First-principles data

Calculations on Rb2Na2Pb4SbAs3 (Cm) (-1% biaxial strain in the (001) plane) with DFT (PBEsol) (remark: doubtful: the gap is so narrow that the bands may be inverted) yield a direction-averaged hole mass mh (harmonic mean) of 0.385 m_0.